Formula & Case & Functional & Remark & Initial-state average ICOHP of the back bonds to O left unbroken, for surface Si that gains 1 added Cl neighbours [eV] & ICOHP_avg,after of retained Si–O back bonds for surface Si coordinated by 1 added Cl [eV] \\
\hline
a rearranged form of amorphous SiO2 with free OH, after adsorbing 5.5 HCl per nm² & 1.45 nm² cell & r2SCAN+rVV10 & a rebuilt layer, which a real surface needn't reach; from a provisional projection; one patch of a glass that a learned potential made & -8.73 & -8.82 \\